r2SCAN gives SrSnB<sub>2</sub>S<sub>6</sub> [R-3] (at 300 K) an a-axis κ<sub>ph</sub> within one 100 nm crystallite of 1.2 W/m·K, a κ<sub>L</sub> ∥ b (within one 100 nm grain) of 1.2 W/m·K and a lattice thermal conductivity κ<sub>L</sub> of an individual 100 nm crystallite along the c axis of 0.84 W/m·K.

PBEsol + spin-orbit coupling predicts that the scandium iridium silicide Sc<sub>4</sub>Ir<sub>7</sub>Si<sub>6</sub> [Im-3m] has a superconducting Tc (mu* = 0.10) of 0.19 K and a superconducting Tc (mu* = 0.16) of 0.00 K.

r²SCAN and r²SCAN+rVV10 gives SmOBr [P4/nmm] a static ε<sub>r</sub> of 12.

r2SCAN predicts that the nickel hafnium antimonide Ni<sub>2</sub>HfSb [P6<sub>3</sub>/mmc] has an upper limit of the phonon spectrum of 245 cm^-1, an average phonon frequency of 149 cm^-1, a Debye temperature from the mean phonon frequency of 286 K, a largest frequency gap in the phonon band structure of 12 cm^-1, an E<sub>ZPE</sub> of 27.7 meV atom⁻¹ and a specific heat at constant volume at 298 K of 0.228 kJ/(kg K).